## Ga$_{2}$Te$_{5}$ in I4/m, ε_[100] = +3%, uniaxial
DFT (LDA) results
remark: doubtful
electron effective mass m*: 0.19 m_e